Compound & Symmetry & Case & Functional & Remark & Strain energy per atom [meV/atom] \\
\hline
ZnBi2 & P-3m1 & +3.6% shear, axes [1-100] and [0001] & DFT (r2SCAN) & doubtful & -8.886 \\